Calculated properties

At the r2SCAN level, ScMoO3 [R3c] shows a formation energy of -2.7 eV/atom.

According to r2SCAN, VReNi3Si [R3m, rhombohedral] has a shear modulus G of 145.7 GPa and a Young's modulus of 371 GPa.

According to r2SCAN+rVV10, K2CaZrSe4 [C2/m, monoclinic] has a mass density of 3.97 g cm⁻³, an E_hull (compound itself excluded from the hull) of -4 meV per atom and a cohesive energy per atom of 4.39 eV/atom.

At the r2SCAN level, Mg2Ti2NbN5 [Pnma, orthorhombic] shows a calculated band gap of 0.1 eV.

According to PBE, SnSb2Te4 [R-3m] has a net magnetic moment μ of 0.0 μ_B/atom.

At the r2SCAN with spin-orbit coupling level, Ag2GeTe3 [Cmc21] shows a Rashba parameter at the conduction band minimum (r2SCAN) of 1.84 eV Å, a r²SCAN single-axis weight of the spin polarisation at the bottom of the conduction band of 91 %, a r²SCAN-calculated overall uniaxial share of spin polarisation at the conduction band edge of 91 % and a valence-band-edge valley splitting calculated with r²SCAN of 0.000 meV.

According to r2SCAN+U, zinc-blende LiF [F-43m, cubic] has a net magnetic moment μ of 0.0 μ_B/atom.

At the r2SCAN+rVV10 level, K2WBr6 [I4/m] shows a net magnetic moment μ of 0.0 μ_B/atom.